DFT results

Ta2SrSb2O11 in Cm
functional: vdW-DF-cx
remark: doubtful: it includes the strain energy of another functional's geometry
formation energy: -2.16 eV per atom

Sc2AgAsSe2 in I-4m2
functional: MS0
formation energy: -1.02 eV per atom

Ba4SbTe2I in P2
functional: PET-OMat-S (machine-learned potential)
formation energy: -1.62 eV per atom

TaNbRu2Cu4 in Pmm2
functional: MACE-MPA-0 (machine-learned potential)
formation energy: 0.03 eV per atom

Ga5B2P4Sb3 in R3m
functional: MS0
remark: doubtful: it includes the strain energy of another functional's geometry
formation energy: -0.11 eV per atom

Zr5S6Te4 in P3m1
functional: PET-OMat-S (machine-learned potential)
remark: doubtful: it includes the strain energy of another functional's geometry
formation energy: -1.28 eV per atom

Re2V2Se5Te3 in P3m1
functional: rev-vdW-DF2
formation energy: -0.27 eV per atom

ZrTiV3Ni in R3m
functional: PET-OMat-S (machine-learned potential)
formation energy: -0.12 eV per atom

AgRu2Co in P4/mmm
functional: GGA-PBEsol
formation energy: 0.40 eV per atom

Pd8Zr in I4/mmm
functional: SevenNet-l3i5 (machine-learned potential)
formation energy: -0.42 eV per atom

PtIrRh6 in P4/mmm
functional: GGA-PBEsol
formation energy: -0.02 eV per atom

HfCa2Se4 in P21/m
functional: GGA-PBEsol
formation energy: -1.54 eV per atom

Sn2ZrBaO7 in C2
functional: AM05
remark: doubtful: it includes the strain energy of another functional's geometry
formation energy: -2.21 eV per atom

Pt2Ni7 in P-31m
functional: MACE-MPA-0 (machine-learned potential)
formation energy: -0.01 eV per atom

Fe6TlSn in P4/mmm, spins ferromagnetic
functional: BEEF-vdW
remark: doubtful: it includes the strain energy of another functional's geometry
formation energy: 0.30 eV per atom

Ge6SSe2Te3 in C2/m
functional: r²SCAN
formation energy: -0.05 eV per atom